DFT results

PBEsol on HSE06 geometries predicts that the Mn_Ga–V_N pair in gallium nitride (GaN) (charge +3, spin 2, about Cs symmetry, nucleus: Ga with 4 N at 1.93 to 1.99 Å, 3.12 Å from the atom with the most spin, mean of 2 alike) (remark: the isotropic part lacks core polarization) has a gallium-69 contact hyperfine constant of 17.9 MHz and a Ga-69 dipolar hyperfine constant A_dip (A∥ = A_iso + 2A_dip) of 1.46 MHz.